| compound | symmetry | case | method | remark | result |
|---|---|---|---|---|---|
| oxidative addition reaction MoCl4 + Cl2 → MoCl6 in the gas phase | - | - | ωB97X-D3(BJ) | - | reaction entropy at 298 K and 1 bar -180.0 J/(mol K); zero-point contribution to the reaction enthalpy 4.2 kJ/mol |
| Ni3 Si1 | Pm-3m | vacancy-mediated migration of Fe, Ni-substitutional, in a pair with V_Ni, rich limits at Δμi = 0 or zero vacancy formation energy, whichever is reached first, without other compounds | RPBE on r²SCAN geometries | the same calculation in r2SCAN missed its lab check; an upper bound; diffusion in real samples may be far faster | activation energy of diffusion with equilibrium vacancies (Ni-rich) 2.33 eV; activation energy of diffusion with equilibrium vacancies (Si-rich) 1.76 eV |